[DFT-PBEsol] Zn2LaAs2 (P-3m1): C33 = 116.4 GPa, C44 = 35.07 GPa, direction-averaged Drude plasma frequency = 3.976 eV, ħω_p,ab = 4.743 eV, ħω_p,c = 1.560 eV, (ρλ)_avg over directions = 19.25 10⁻¹⁶ Ω m²
[DFT-PBEsol] CuAu-ordered Ga₀.₅Al₀.₅N, external pressure of 8 GPa: electron effective mass m* = 0.29 mₑ